Simulation summary

Ca<sub>2</sub>LaGa<sub>6</sub> (space group P-31m) was studied in r2SCAN, where its density of states within about 0.4 eV of the Fermi level equals 0.405 states/eV per atom.
Co<sub>2</sub>AgCu<sub>2</sub> (space group R3m) was studied in r2SCAN, where its lattice constant a equals 2.589 Å and its lattice constant c equals 32.64 Å.
Li substituting for Co in L12 TaCo3 (space group Pm-3m) (1 in 24) was studied in r2SCAN, where its lattice constant a equals 3.604 Å, its mean distance from the doped site to its 12 nearest neighbours equals 2.569 Å and its change in volume per atom equals 0.311 %.
Within PBEsol, WSi<sub>4</sub>C<sub>5</sub> (space group R3m) is found to have a density of states within about 0.4 eV of the Fermi level of 0.215 states/eV per atom.
The (11-20) surface of VCoSi (space group R-3m) (3.7 Å thick) was studied in PBEsol+DMFT, where its computed band gap equals 0.0 eV.
Within r2SCAN+D4, a substitutional Br impurity at the Te site (next to 3 Hg and 1 Zn) in ordered Hg<sub>0.5</sub>Zn<sub>0.5</sub>S<sub>0.75</sub>Te<sub>0.25</sub> (space group Pm) (1/4 substitution) is found to have a computed widest gap near the Fermi level of 0.343 eV and a computed gap between filled and empty levels of 0.000 eV.
A substitutional C impurity at the N site (site 4 of 4) in Ta<sub>3</sub>W<sub>4</sub>N<sub>7</sub> (space group P-6m2) (C doping level: 14.3%) was studied in r2SCAN+SOC, where its density of states within about 0.4 eV of the Fermi level equals 0.322 states/eV per atom.
A substitutional Rb impurity at the Sr site in SrTiVO<sub>5</sub> (space group C2/c) (1/4 substitution) was studied in r2SCAN (remark: doubtful: the cells may differ in a second way, such as a distortion that only some of them made, so their differences needn't come from the stated change), where its substitution energy equals 2.5 eV.
The (100) surface of FeSb<sub>2</sub>O<sub>6</sub> (space group P4<sub>2</sub>/mnm) (7.0 Å thick) was studied in LDA (remark: doubtful: it includes the strain energy of another functional's geometry), where its surface energy equals 1.3 J/m2.
CaZn<sub>2</sub>Al<sub>2</sub> (space group I4/mmm) was studied in HSE06 (remark: doubtful: it includes the strain energy of another functional's geometry), where its formation energy equals -0.3 eV/atom.
Within r2SCAN+rVV10, SnO (tin(II) oxide) (space group Pca2<sub>1</sub>) is found to have a lattice constant a of 5.342 Å, a lattice constant b of 5.619 Å, a lattice constant c of 5.069 Å, a density of 5.881 g/cm³, a mean distance to the nearest neighbour of 2.102 Å and a mean spacing of the layers of 5.619 Å. In experiments on SnO (tetragonal, P4/nmm), the density is 6.446 g/cm³.
Sc<sub>4</sub>N<sub>2</sub>Se<sub>3</sub> (space group C2/m) was studied in HSE06, where its shortest distance between two atoms equals 1.984 Å.
A (10-10)-cut slab of CsMo<sub>3</sub>Te<sub>3</sub> (approximately 9 Å thick) was studied in HLE17, where its work function equals 3.9 eV.
Within r2SCAN, Sr<sub>2</sub>Pt<sub>4</sub>CuAl<sub>3</sub> (space group P-4m2) is found to have a density of states within about 0.4 eV of the Fermi level of 0.414 states/eV per atom.
Within PBEsol, K<sub>4</sub>Li<sub>3</sub>AgSe<sub>4</sub> (space group I-42m) is found to have a volume of 24 Å³/atom.
The (010) surface of Ga3AlAs2Sb2 (space group Cm) (6.3 Å film) was studied in SevenNet-l3i5 (machine-learned potential), where its surface energy equals 0.5 J/m2.